{"formula": "Ta5Nb2C7", "sg": "R-3m", "case": "substitutional chlorine impurity at the carbon site (ClC) (site 3 of 4), x_Cl = 4.76%", "xc": "DFT-r2SCAN", "lattice parameter along the a axis [Å]": 3.191, "unit-cell parameter c [Å]": 54.68, "mean distance between the dopant and its 6 nearest neighbours [Å]": 2.584, "relative change in volume per atom [%]": 3.028}
{"formula": "Ba2TiO4", "sg": "P21/c", "case": "Fe substituting for Ti, 1 in 4", "xc": "PBEsol+U", "total spin moment ms of the cell [μB]": 4, "largest local magnetic moment (spin contribution) [μB]": 3.334}
{"formula": "Ti3TaWC5", "sg": "R3m", "case": "neutral carbon vacancy (VC) (site 4 of 5), 40-atom supercell, referenced to the pure elements", "xc": "DFT-HSE06", "remark": "doubtful: it includes the strain energy of another functional's geometry", "formation enthalpy [eV]": -0.1}
{"formula": "YFBr2", "sg": "P63/mmc", "case": "2D form, 3-layer stack", "xc": "rSCAN", "electron affinity [eV]": 3.5}
{"formula": "Ti6Ru5Ir", "sg": "Immm", "case": "(001) surface plane, 6.5 Å thick", "xc": "r2SCAN+SOC", "remark": "doubtful: it includes the strain energy of another functional's geometry", "surface energy [J/m²]": 2.8}
{"formula": "TiPdIn", "sg": "P-62m", "xc": "DFT-HSE06", "electronic density of states near the Fermi level (within about 0.4 eV) [states/eV per atom]": 0.523, "Voigt–Reuss–Hill shear modulus [GPa]": 50.85, "Young's modulus E in the Hill approximation [GPa]": 135.5, "C11 [GPa]": 223.6, "C12 [GPa]": 110.3, "C13 [GPa]": 100.1}
{"formula": "MgHf2In3", "sg": "P4/mmm", "case": "(110) surface, 6.6 Å film", "xc": "DFT-PBEsol", "work function Φ [eV]": 4.0}
{"formula": "BaPd2Ga", "sg": "P63/mmc", "case": "(10-10) surface plane, 7.6 Å thick", "xc": "DFT-HSE06", "calculated electronic band gap [eV]": 0.0}
{"formula": "Ba4Ta2O9", "sg": "P63/m", "case": "substitutional silicon impurity at the oxygen site (SiO) (5-fold site), 1 of 18 replaced", "xc": "HISS+SOC", "calculated maximum gap around the Fermi energy [eV]": 2.695, "calculated ε(lowest unoccupied) − ε(highest occupied) [eV]": 1.777}
{"formula": "Cs2RbNbOF5", "sg": "I4mm", "case": "(100) surface plane, 9.9 Å thick", "xc": "DFT-r2SCAN", "surface energy [J/m²]": 0.3}
{"formula": "Pt3AgCu8", "sg": "C2/m", "xc": "r2SCAN+rVV10", "electronic density of states near the Fermi level (within about 0.4 eV) [states/eV per atom]": 0.394}
{"formula": "Ca8Bi3AsO2", "sg": "Amm2", "xc": "DFT-PBEsol", "formation enthalpy [eV/atom]": -1.6}
{"formula": "Zr2Sn2S7Se", "sg": "Pm", "xc": "HSE12", "calculated Eg (direct) [eV]": 1.210}
{"formula": "Co5Pt2Ni", "sg": "R3m", "xc": "EAM (force field)", "C44 [GPa]": 58.40, "Poisson's ratio νH in the Hill approximation": 0.358}
{"formula": "UOTe", "sg": "P4/nmm", "case": "Cl substituting for O, 1 in 8", "xc": "DFT-r2SCAN", "total spin moment ms of the cell [μB]": 17.01, "largest local magnetic moment (spin contribution) [μB]": 2.201}
{"formula": "Zr4AlC3", "sg": "P63/mmc", "case": "neutral carbon vacancy (VC) (site 1 of 2), supercell of 48 atoms", "xc": "DFT (LDA)", "electronic density of states near the Fermi level (within about 0.4 eV) [states/eV per atom]": 0.328}